Computed values

Interstitial Cl in Mo3Si [Pm-3n] (under 1 bar each of HCl and H2, if no compound forms) was studied in RPBE on rescaled r2SCAN geometries (remark: not checked against measurements), where its log10 of the chlorine solubility (atoms per host atom) at 100 °C equals -119.6, its log10 of the chlorine solubility (atoms per host atom) at 400 °C equals -68.5 and its log10 of the chlorine solubility (atoms per host atom) at 800 °C equals -44.7.